DFT results

Formula; Space group; System; Functional; Remark; Result
loss of one H atom from adsorbed CH3CH(CH2)CH3 to the Al/Sc-terminated Al3Sc(111) surface, leaving CH3C(CH2)CH3* and H*; -; -; harmonic transition-state theory on rev-vdW-DF2; this method missed its lab check on barriers; "log10 of the rate constant of the forward reaction in s⁻¹ at 200 °C 7.8; log10 of the rate constant of the forward reaction in s⁻¹ at 300 °C 8.8; log10 of the rate constant of the forward reaction in s⁻¹ at 400 °C 9.5; log10(k_rev/s⁻¹) at 300 °C, per site at unit coverages 8.2"
clean TiN(100); -; "reaction Ru(EtCp)2 → C14H17Ru* + H* (by C-H scission, on the surface's metal atoms; Ru(EtCp)2 = bis(ethylcyclopentadienyl)ruthenium) at a full inhibitor layer of N,N-dimethylaniline (bound by PhNMe2 → C8H10N* + ½ H2; 2.2 per nm²), less one molecule per cell,, 1.78 nm² periodic slab model"; r2SCAN+rVV10; "an unconfirmed saddle; its electronic state is in doubt"; "transition-state C–H distance (reacting atoms) 1.68 Å; transition-state H–Ti distance (reacting atoms) 1.82 Å; transition-state C–Ti distance (reacting atoms) 2.25 Å"
wurtzite GaN doped with 33.3% Lu on the cation sites; -; zero external stress, random alloy modelled by one Ga32Lu16N48 SQS, no domain walls; HSE06 hybrid DFT; not checked against measurements; "e33 1.72 C/m2; e31 -0.56 C/m2; e15 -0.28 C/m2; e31,eff of a substrate-clamped thin film -1.47 C/m2"
amorphous SiO2 slab bearing 4.1 OH per square nanometer of surface; -; "band of the torsion of OH bonded to Si (mixed with the motion of the slab's own bonds; one mode per cell) at the reacting site after the step O-H* + SiMe3Cl → O-SiMe3* + HCl, slab model with a cell area of 1.5 nm²"; DFT (PBEsol); "not checked against measurements; one small patch, and a learned potential made the glass; the product may have lower forms; less sure, as it couples to atoms that were held"; out-of-plane IR intensity per cell 3.4 km/mol
amorphous Al2O3 surface bearing 7.2 OH groups per nm²; -; reaction O-H* + SiMe3(NEt2) → O-SiMe3* + HNEt2 (SiMe3(NEt2) = (diethylamino)trimethylsilane), 1.11 nm² periodic slab model; r2SCAN+rVV10; "not checked against measurements; one patch of a glass that a learned potential made; the slab has a lower form"; "energy change of reaction from isolated reactants to adsorbed products -1.47 eV; reaction energy between isolated reactants and isolated products -1.09 eV; desorption energy E_des of the gas-phase product 0.38 eV"
gaseous tris(tert-butoxo)bismuth (Bi(OtBu)3); -; Bi atom (bonded to 3 O), isolated molecule; PBEsol ΔSCF on r2SCAN+rVV10 geometries; its lab check passed, but lacked some of these elements; core-level Bi 4f7/2 binding-energy shift (relative to Bi bonded to 3 C in gaseous BiMe3) 1.05 eV
monoclinic HfO2; #14; defect pair of a F dopant on an O site and a C dopant on an O site, charge +2, at a 3-fold site of O, C1 symmetry, local vibrational mode: the only one, mainly a stretch of O-C; r2SCAN meta-GGA; its lab check passed, but had no case like this; "harmonic vibrational frequency shift on substituting ¹³C for the defect's ¹²C -24.5 1/cm; ¹⁶O → ¹⁸O isotope shift of the harmonic frequency for an O atom 1.46 Å from the defect C atom -12.9 1/cm"
substitutional Te on the Se site in freestanding 2H-WSe2 monolayer; -; -; HSE06 hybrid DFT; not checked against measurements; E_form of the neutral defect relative to elemental solid Te and solid Se 0.85 eV
the gas-phase dissociation BHF → BF + H; -; -; B2GP-PLYP-D3(BJ)//ωB97X-D3(BJ); not checked against measurements; D_0 2.12 eV
reaction Co(iPr-dad)* → Co* + iPr-dad* on Co/Si-terminated CoSi(100); -; iPr-dad: 1,4-diisopropyl-1,4-diazabutadiene; RPBE//rev-vdW-DF2; this method puts whole depositions too far uphill; reaction energy at infinite separation of the adsorbed species 0.81 eV
O_i at the Σ3 (111)[1-10] STGB in CsCl-type RhAl; -; Γ = 1/0.61 atoms/nm²; DFT (PBEsol); "not checked against measurements; the fracture surfaces are metastable"; Rice-Wang change in cleavage work per impurity atom (negative when embrittling), impurity left in place on cleavage -1.71 eV
ScCu4Sn; #216; structure optimized with r2SCAN; LAK; the lattice has imaginary phonons at 295 K in one or more functionals; "specific Sharvin conductance, (001) plane 0.548 ×10¹⁵ S/m²; specific Sharvin conductance, (110) plane 0.576 ×10¹⁵ S/m²; specific Sharvin conductance, (111) plane 0.592 ×10¹⁵ S/m²"